AgCuPt2 (R-3m)
functional: r2SCAN meta-GGA
bulk modulus B: 196 GPa

K2Se6Y2Zr (C2/m)
functional: r²SCAN+rVV10
shortest Zr–Se distance: 2.72 angstrom
shortest Y–Se distance: 2.85 angstrom
shortest K–Se distance: 3.25 angstrom